DFT results

Task: estimate the ωB97M-V/SMD//B3LYP-D4 result for the aqueous reaction H2O + H16GeSi9 (SMILES [SiH2]1[SiH]2[SiH2][SiH]3[SiH2][SiH]1[SiH2][SiH]([SiH2]2)[GeH2]3) → H18GeOSi9 (SMILES O[SiH]1[SiH2][SiH]2[SiH2][SiH]([GeH3])[SiH2][SiH]([SiH2]1)[SiH2]2) (undissociated molecules at 1 mol/L in pure water, no explicit solvent) (remark: checked against only a few measurements).
Answer: ΔG_rxn at 25 °C -10.4 kJ mol⁻¹ and change in electronic energy on reaction -27.6 kJ mol⁻¹

Task: estimate the LC-ωPBE-D3(BJ)/SMD//B3LYP-D4 result for the aqueous reaction H4O6Si4 (SMILES O1[SiH]2O[SiH]3O[SiH]1O[SiH](O2)O3) + H3PO4 → H7O10PSi4 (SMILES O=P(O)(O)O[SiH]1O[SiH]2O[SiH](O)O[SiH](O2)O1) (undissociated molecules at 1 mol/L in pure water, no explicit solvent) (remark: checked against only a few measurements).
Answer: ΔG_rxn at 25 °C -53.7 kJ mol⁻¹

Task: estimate the ωB97M-V/C-PCM//B3LYP-D4 result for the aqueous reaction Si(OH)3(C≡CH) + H2O → C2H2 + Si(OH)4 (undissociated molecules at 1 mol/L in pure water, no explicit solvent) (remark: checked against only a few measurements).
Answer: ΔG_rxn at 25 °C -72.9 kJ mol⁻¹

Task: estimate the DLPNO-CCSD(T)/CBS//B3LYP-D4 plus ωB97M-V/SMD solvation result for the conversion of HCl + Zr(OH)₃(NHZr(OH)₃) to Zr(OH)₃(NH₂) + ZrCl(OH)₃ in water (undissociated molecules at 1 mol/L in pure water, no explicit solvent) (remark: checked against only a few measurements).
Answer: ΔG_rxn at 25 °C -119.9 kJ mol⁻¹

Task: estimate the LC-ωPBE-D3(BJ)/SMD//B3LYP-D4 result for the aqueous reaction H2O + H6O9Si3 (SMILES O[Si]1(O)O[Si](O)(O)O[Si](O)(O)O1) → Si(OH)3(OSi(OH)2(OSi(OH)3)) (undissociated molecules at 1 mol/L in pure water, no explicit solvent) (remark: checked against only a few measurements).
Answer: ΔG_rxn at 25 °C 23.6 kJ mol⁻¹

Q: What does ωB97M-V/SMD//B3LYP-D4 give for the process HF + Ge(GeH₃)₃(SiH₂OH) → SiH₂F(OH) + GeH(GeH₃)₃ in the aqueous phase (undissociated molecules at 1 mol/L in pure water, no explicit solvent) (remark: checked against only a few measurements; the continuum hydrates HF too weakly)?
A: The ΔG_rxn at 25 °C is -122.7 kJ mol⁻¹ and the change in electronic energy on reaction is -112.5 kJ mol⁻¹.

Task: estimate the DLPNO-CCSD(T)/CBS//B3LYP-D4 plus ωB97M-V/SMD solvation result for the process H₂O + SiH₂(SiH₃)₂ → SiH₂(OH)(SiH₃) + SiH₄ in the aqueous phase (undissociated molecules at 1 mol/L in pure water, no explicit solvent) (remark: checked against only a few measurements).
Answer: ΔG_rxn at 25 °C -66.5 kJ mol⁻¹

Q: What does DLPNO-CCSD(T)/CBS//B3LYP-D4 plus ωB97M-V/SMD solvation give for the process HF + GeH₂(SiH₃)₂ → GeHF(SiH₃)₂ + H₂ in the aqueous phase (undissociated molecules at 1 mol/L in pure water, no explicit solvent) (remark: checked against only a few measurements; the continuum hydrates HF too weakly)?
A: The ΔG_rxn at 25 °C is -12.2 kJ mol⁻¹.

Q: What does r2SCAN-D4/SMD//B3LYP-D4 give for the process HF + InCl₂(AsH₂)(H₂O) → AsH₃ + InFCl₂(H₂O) in the aqueous phase (undissociated molecules at 1 mol/L in pure water, no explicit solvent) (remark: checked against only a few measurements; the continuum hydrates HF too weakly)?
A: The ΔG_rxn at 25 °C is 14.5 kJ mol⁻¹.

Q: What does r2SCAN-D4/SMD//B3LYP-D4 give for the process H₃PO₄ + GeH₂(GeH₃)₂ → P(O)(OH)₂(OGeH₂GeH₃) + GeH₄ in the aqueous phase (undissociated molecules at 1 mol/L in pure water, no explicit solvent) (remark: checked against only a few measurements)?
A: The ΔG_rxn at 25 °C is -0.3 kJ mol⁻¹.

Q: What does PBE0-D3(BJ)/SMD//B3LYP-D4 give for the process H₂O + GeH₂(GeH₃)₂ → GeH₄ + GeH₂(OH)(GeH₃) in the aqueous phase (undissociated molecules at 1 mol/L in pure water, no explicit solvent) (remark: checked against only a few measurements)?
A: The ΔG_rxn at 25 °C is 20.3 kJ mol⁻¹.

Task: estimate the ωB97M-V/C-PCM//B3LYP-D4 result for the process H₂O + SiH(OH)₂(GeH₃) → SiH(OH)₃ + GeH₄ in the aqueous phase (undissociated molecules at 1 mol/L in pure water, no explicit solvent) (remark: checked against only a few measurements).
Answer: ΔG_rxn at 25 °C -118.1 kJ mol⁻¹

Task: estimate the ωB97M-V/C-PCM//B3LYP-D4 result for the aqueous reaction HF + In(OH)2(AsH2)(H2O) → AsH3 + InF(OH)2(H2O) (undissociated molecules at 1 mol/L in pure water, no explicit solvent) (remark: checked against only a few measurements).
Answer: ΔG_rxn at 25 °C 1.5 kJ mol⁻¹

Q: What does ωB97M-V/SMD//B3LYP-D4 give for the process Br₂ + Al(OH)₂(SbH₂)(H₂O) → SbH₂Br + AlBr(OH)₂(H₂O) in the aqueous phase (undissociated molecules at 1 mol/L in pure water, no explicit solvent) (remark: checked against only a few measurements)?
A: The ΔG_rxn at 25 °C is -310.8 kJ mol⁻¹ and the change in electronic energy on reaction is -312.0 kJ mol⁻¹.

Task: estimate the DLPNO-CCSD(T)/CBS//B3LYP-D4 plus ωB97M-V/SMD solvation result for the process H₂O + GeH(GeH₃)(SiH₃)₂ → GeH₄ + GeH(OH)(SiH₃)₂ in the aqueous phase (undissociated molecules at 1 mol/L in pure water, no explicit solvent) (remark: checked against only a few measurements).
Answer: ΔG_rxn at 25 °C 28.4 kJ mol⁻¹

Q: What does ωB97M-V/C-PCM//B3LYP-D4 give for the aqueous reaction H2O2 + SiH2(SiH3)2 → SiH(OOH)(SiH3)2 + H2 (undissociated molecules at 1 mol/L in pure water, no explicit solvent) (remark: checked against only a few measurements)?
A: The ΔG_rxn at 25 °C is -34.7 kJ mol⁻¹.